H6 Hg1 Sr2 in I4/mmm, tetragonal / PET-OMAD-S (machine-learned potential) / cell volume per atom 12.4 Å³ per atom